Calculations on Hf on Y's site next to a vacancy of Y in cubic Y2O3 in Ia-3 (charge -1, spin 1/2, on the Y site with 6 O at a mean 2.28 Å and the Y site with 6 O at a mean 2.28 Å, about C1 symmetry, nucleus: Y with 6 O at 2.11 to 2.40 Å, 2.4 Å from the atom with the most spin) with HSE (remark: this charge is never the stable one; the isotropic part lacks core polarization) yield a ⁸⁹Y principal hyperfine coupling constant (smallest in magnitude) of 3.91 MHz, an intermediate-magnitude principal value of the ⁸⁹Y hyperfine tensor of 5.76 MHz and a largest-magnitude principal value of the ⁸⁹Y hyperfine tensor of 6.13 MHz.
Calculations on an O atom (bonded to 3 In and 1 Zn; 2.95 Å from the defect) at an O vacancy (charge +2; the missing O was bonded to 2 In and 1 Ga; nearest metals Ga at 1.7 Å, In at 2.1 Å, In at 2.3 Å, In at 3.2 Å and Ga at 3.3 Å) in amorphous 3:1:1 indium-gallium-zinc oxide with r²SCAN (remark: not checked against measurements; a learned potential made the glass; without the cell's charged background, about 0.2 eV higher per unit of positive charge; with the core hole its sign may differ) yield an initial-state chemical shift of the O 1s binding energy from its mean in the defect-free film of 0.51 eV and an initial-state chemical shift of the O 1s XPS binding energy from the same atom's defect-free value of 0.12 eV.
With DD-RSH-CAM, we obtain for Au_Al in rhombohedral aluminium fluoride (remark: this charge state isn't settled) a closest gold–fluorine distance, charge state -1 of 2.07 Å, an off-center displacement of Au (charge state -1) of 0.01 Å, a closest gold–fluorine distance, charge state -2 of 2.19 Å, an off-center displacement of Au (charge state -2) of 0.42 Å, a closest gold–fluorine distance, charge state -3 of 2.34 Å and an off-center displacement of Au (charge state -3) of 1.25 Å.
Calculations on the Si(CH₂NH₂)(OH)₂-OSiH₃ + F⁻ Si-O bond-cleavage step in water, on a cluster model of a low-κ film or silane monolayer (3 additional explicit water molecules, 1 M etchant, associative mechanism) with r²SCAN-D4/SMD//B3LYP-D4 (remark: this method missed its lab check; the change with temperature is unreliable) yield a common logarithm of the transition-state theory (TST) rate per bond per second in 1 molar etchant at 80 °C of 4.3.
Calculations on V_O–V_Hf in monoclinic hafnia (on O bonded to 3 Hf at 2.08 Å on average, magnetization 0 μB per cell at charge -2 and 1 μB per cell at charge -3, not the lowest-energy form at charge -3) with DD-r²SCAN + one-dimensional multiphonon theory with HSE06 coupling (remark: from an extrapolated curve; such values missed their lab check badly, and real capture can be far faster) yield an electron trapping cross-section at 300 K, direct multiphonon mechanism, trap charge -2 before capture of 9.4e-20 cm².
With B2GP-PLYP-D3(BJ)//ωB97X-D3(BJ), we obtain for the gas-phase dissociative electron attachment e⁻ + Ge(OH)(iPr-amd) → Ge(OH)⁻ + iPr-amd (iPr-amd: N,N'-diisopropylacetamidinato) (remark: not checked against measurements) a thermodynamic threshold (T = 0 K) of 3.38 eV.
Calculations on a Ga atom (bonded to 4 O; 3.58 Å from the defect) (the higher in coupling of 2 such) at an O vacancy (charge +2; the missing O was bonded to 2 Ga and 2 Zn; nearest metals Ga at 2.0 Å, Zn at 2.4 Å, Ga at 2.8 Å, Zn at 2.9 Å and Zn at 3.3 Å) in amorphous 1:4:1 indium-gallium-zinc oxide with HSE06 on r²SCAN geometries (remark: such values missed their lab check; a learned potential made the glass) yield a quadrupole interaction constant C_Q of the ⁷¹Ga nucleus of 34.7 MHz.
Calculations on the reaction H2* → 2 H* on Si-terminated TaSi2(10-12) precovered with 15.7 H per nm² (1.53 nm² cell) with rev-vdW-DF2 (remark: this method missed its lab check on clean surfaces' barriers; the layer has a lower arrangement that the search missed; the surface itself rearranges; counts from the reactant's rearranged layer; the search may have missed a lower arrangement of the layer; DFT didn't follow the whole path; the clean surface's value is doubtful) yield a ΔE_a,app (covered − clean), with gas-phase reference states of 0.45 eV.